DFT results

rVV10 gives MoTa₃ in #71 (under an applied pressure of 8 GPa) a density of electronic states g(E) within roughly 0.2 eV on either side of the Fermi level of 0.946 states/eV per atom and a mean carrier speed at the Fermi energy of 4.720 10⁵ m/s. hybrid DFT (HSE06) gives GeNiPdSi in #31 (remark: doubtful) a density of electronic states g(E) within roughly 0.2 eV on either side of the Fermi level of 0.241 states/eV per atom. r²SCAN+SOC gives CHf₂N in #51 a density of electronic states g(E) within roughly 0.2 eV on either side of the Fermi level of 0.343 states/eV per atom. LAK predicts that CuScY in #107 (in the unit cell of YScAg) has a density of electronic states g(E) within roughly 0.2 eV on either side of the Fermi level of 0.906 states/eV per atom, a mean carrier speed at the Fermi energy of 2.755 10⁵ m/s and a largest on-site spin moment of 0.000 Bohr magnetons. DFT (LDA) predicts that Ta5Ru in Cmmm has a density of electronic states g(E) within roughly 0.2 eV on either side of the Fermi level of 0.795 states/eV per atom. DFT (r2SCAN) predicts that C₃Si₅ in #160 (+1% axial strain in the [0001] direction) has a density of electronic states g(E) within roughly 0.2 eV on either side of the Fermi level of 0.156 states/eV per atom, a strain energy of 1.681 meV/atom and a uniaxial stress (tension positive) of 4.345 GPa. DFT (LDA) predicts that CaGePt₂Ti in #119 has a density of electronic states g(E) within roughly 0.2 eV on either side of the Fermi level of 0.700 states/eV per atom. HISS predicts that GaSiTa₄ in #97 (in the unit cell of Zr₄GaSi) has a density of electronic states g(E) within roughly 0.2 eV on either side of the Fermi level of 0.454 states/eV per atom. DFT (r2SCAN) gives HfMoTa₂ in #123 a density of electronic states g(E) within roughly 0.2 eV on either side of the Fermi level of 1.174 states/eV per atom, a mean carrier speed at the Fermi energy of 4.156 10⁵ m/s, a polarization-averaged intraband plasma energy of 6.185 eV, an intraband plasma frequency ωp (E ∥ ab) of 6.701 eV, a Drude plasma energy ħω_p along the c axis of 4.994 eV and a product of resistivity and electron mean free path, averaged over directions of 6.428 10⁻¹⁶ Ω m². OFR2 predicts that CHfSeZr in #186 (in the unit cell of HfZrCS) has a density of electronic states g(E) within roughly 0.2 eV on either side of the Fermi level of 0.174 states/eV per atom. DFT (r2SCAN) gives TiPt4Al3 in I4/mmm a density of electronic states g(E) within roughly 0.2 eV on either side of the Fermi level of 0.420 states/eV per atom. MS0 gives PtAgCu2 in P2/m a density of electronic states g(E) within roughly 0.2 eV on either side of the Fermi level of 0.356 states/eV per atom and a mean carrier speed at the Fermi energy of 6.936 10⁵ m/s. optB86b-vdW gives GaHf₂ in #139 (in the unit cell of Ti₂Ga) a density of electronic states g(E) within roughly 0.2 eV on either side of the Fermi level of 0.712 states/eV per atom and a mean carrier speed at the Fermi energy of 4.280 10⁵ m/s. rSCAN gives Ag₃Ga in #187 (in the unit cell of AuAg₃) a density of electronic states g(E) within roughly 0.2 eV on either side of the Fermi level of 0.232 states/eV per atom. DFT-PBEsol gives MoZr in #129 a density of electronic states g(E) within roughly 0.2 eV on either side of the Fermi level of 0.989 states/eV per atom, a polarization-averaged intraband plasma energy of 5.488 eV, an intraband plasma frequency ωp (E ∥ ab) of 5.885 eV, a Drude plasma energy ħω_p along the c axis of 4.595 eV, a product of resistivity and electron mean free path, averaged over directions of 8.487 10⁻¹⁶ Ω m² and a bulk resistivity × MFP, basal plane of 7.281 10⁻¹⁶ Ω m². rVV10 predicts that HfTiSe2Te2 in Pm has a density of electronic states g(E) within roughly 0.2 eV on either side of the Fermi level of 0.352 states/eV per atom. vdW-DF-C09 predicts that Li₂NaSb₂Y in #164 has a density of electronic states g(E) within roughly 0.2 eV on either side of the Fermi level of 0.076 states/eV per atom. optB88-vdW gives CaLa₂Ru in #166 a density of electronic states g(E) within roughly 0.2 eV on either side of the Fermi level of 0.781 states/eV per atom and a mean carrier speed at the Fermi energy of 2.724 10⁵ m/s. MGGAC gives CaYPd4Al2 in P-6m2 a density of electronic states g(E) within roughly 0.2 eV on either side of the Fermi level of 0.498 states/eV per atom. hybrid DFT (HSE06) predicts that Ti3ZnAl3Si2 in P-62m (on the lattice of Sc3ZnAl3Si2) has a density of electronic states g(E) within roughly 0.2 eV on either side of the Fermi level of 0.444 states/eV per atom, a spin polarization near the Fermi level of 29.92 % and a largest on-site spin moment of 0.884 Bohr magnetons. HSE12s predicts that Cd₂Sc in #191 (in the unit cell of ScZn₂) has a density of electronic states g(E) within roughly 0.2 eV on either side of the Fermi level of 0.474 states/eV per atom and a mean carrier speed at the Fermi energy of 6.369 10⁵ m/s. DFT-PBEsol gives As₂AuBa₂Li in #187 (-1% (10-10) biaxial strain) a density of electronic states g(E) within roughly 0.2 eV on either side of the Fermi level of 0.022 states/eV per atom, a strain energy of 1.598 meV/atom and an average in-plane stress (tensile positive) of -0.995 GPa. HSEsol gives Zn₃Zr in #221 a density of electronic states g(E) within roughly 0.2 eV on either side of the Fermi level of 0.535 states/eV per atom and a mean carrier speed at the Fermi energy of 5.362 10⁵ m/s. SOGGA predicts that P₃Rh₄Y in #123 (in the unit cell of CaRh₄P₃) has a density of electronic states g(E) within roughly 0.2 eV on either side of the Fermi level of 0.434 states/eV per atom. SCAN predicts that MoNi2Al in P63/mmc has a density of electronic states g(E) within roughly 0.2 eV on either side of the Fermi level of 0.854 states/eV per atom. PBEsol+SOC predicts that BaZnSi in P63/mmc has a density of electronic states g(E) within roughly 0.2 eV on either side of the Fermi level of 0.344 states/eV per atom. r²SCAN+rVV10 gives GeSe₂ (germanium(IV) selenide) in #140 (in the unit cell of PbSe₂) a density of electronic states g(E) within roughly 0.2 eV on either side of the Fermi level of 0.069 states/eV per atom. HSE12s gives AgInZr in #194 a density of electronic states g(E) within roughly 0.2 eV on either side of the Fermi level of 0.592 states/eV per atom. HSE06+D3(BJ) predicts that HfS₄W in #187 has a density of electronic states g(E) within roughly 0.2 eV on either side of the Fermi level of 0.153 states/eV per atom. DFT (r2SCAN) predicts that As₂Na₂Sn in #164 has a density of electronic states g(E) within roughly 0.2 eV on either side of the Fermi level of 0.223 states/eV per atom. DFT-PBEsol predicts that AuRh3 in P-6m2 (on the lattice of IrRh3) has a density of electronic states g(E) within roughly 0.2 eV on either side of the Fermi level of 1.542 states/eV per atom, a mean carrier speed at the Fermi energy of 3.118 10⁵ m/s, a polarization-averaged intraband plasma energy of 6.399 eV, an intraband plasma frequency ωp (E ∥ ab) of 6.549 eV, a Drude plasma energy ħω_p along the c axis of 6.090 eV and a product of resistivity and electron mean free path, averaged over directions of 4.874 10⁻¹⁶ Ω m². hybrid DFT (HSE06) predicts that PtZn2Cu in Cmmm has a density of electronic states g(E) within roughly 0.2 eV on either side of the Fermi level of 0.271 states/eV per atom, a mean carrier speed at the Fermi energy of 9.511 10⁵ m/s, a shear modulus (VRH average) of 49.64 GPa, a polycrystalline Young's modulus (Hill) of 133.9 GPa, a Poisson's ratio (Hill) of 0.348 and a vL (polycrystal) of 4.271 km/s.